Calculated properties

1. zirconium rhodium germanide ZrRhGe (space group Pnma): r²SCAN volume 16.7 Å³ per atom
2. Ir2Pt (space group P-3m1), (0001) surface, 20.0 Å film: HSE06 work function 5.72 eV
3. Si7C3 (space group I-4m2), neutral silicon vacancy (V_{Si}) (site 2 of 4), 50-atom simulation cell, C-rich chemical potentials: HSE06 (remark: doubtful: it includes the strain energy of another functional's geometry) defect formation energy -2.94 eV
4. NbSeSI2 (space group P-1): rVV10 bulk modulus 24 GPa
5. MgZrSb (space group P4/nmm): HSE06 density of states within about 0.2 eV of the Fermi level 0.215 states/eV per atom
6. Hf2SSe3 (space group Pmn21), 2D form, layer count 1: r2SCAN+D3(BJ) mean electron mass 0.38 electron masses
7. NiAg8 (space group I4/mmm), Pd substituting for Ag (next to 10 Ag and 2 Ni), 1 in 24: PBEsol substitution energy -0.22 eV
8. Zr5In (space group P-62m), Cd substituting for In, 1 in 6: PBEsol substitution energy 0.63 eV
9. Ru-Ni-Cu compound RuNi3Cu2 (space group P3m1), (11-20) slab, 5.1-Å-thick slab: HISS (remark: doubtful) work function 4.17 eV
10. Ti5Co (space group P63/mmc): MEAM (force field) (remark: doubtful: it relaxed to a cell whose proportions differ from the given one's by over 8%; without LO-TO splitting) top optical phonon 400 cm⁻¹
11. indium copper manganese sulfide In2CuMnS4 (space group I-42m), substitutional aluminum on the manganese site (Al_{Mn}), site fraction 1/4: PBEsol+DMFT largest lasting moment of a d shell in the paramagnet 3.931 μB, largest instantaneous moment of a d shell 4.005 μB
12. tungsten aluminum oxide WAlO4 (space group C2/m): r²SCAN theoretical widest gap near the Fermi level 1.406 eV, theoretical gap between filled and empty levels 1.406 eV
13. TiTaNbRu3 (space group P4mm), Mn substituting for Ta, 1 in 4: PBEsol density of states within about 0.4 eV of the Fermi level 0.723 states/eV per atom, spin polarisation near the Fermi level 1.63 %, net spin moment of the cell 4.903 μB, largest spin moment on one atom 3.696 μB
14. cesium thallium potassium sulfide CsTlK2S2 (space group Pmn21): r²SCAN (remark: doubtful: the cell and its end members may not have kept one structure) energy of mixing from CsKS and TlKS in the Pnma structure 7.046 meV/atom
15. sodium plutonium oxide Na5PuO6 (space group C2/m), substitutional fluorine on the oxygen site (F_{O}) (site 1 of 2), site fraction 1/18: HSE06 (remark: doubtful: it includes the strain energy of another functional's geometry) substitution energy -2.59 eV
16. potassium tetrafluoridobromate(III) (space group I4/mcm), substitutional barium on the potassium site (Ba_{K}), site fraction 1/4: PBEsol+D3(BJ) net spin moment of the cell 1 μB, largest spin moment on one atom 0.260 μB